Calculated properties

| crystal | space group | case | method | remark | log10 of the fluorine solubility (atoms per host atom) at 100 °C | log10 of the fluorine solubility (atoms per host atom) at 400 °C | log10 of the fluorine solubility (atoms per host atom) at 800 °C |
|---|---|---|---|---|---|---|---|
| WSi2 | #139 | F interstitial, p(F2) = 1 bar, compound formation neglected | RPBE on rescaled r²SCAN geometries | not checked against measurements | -47.6 | -28.1 | -19.0 |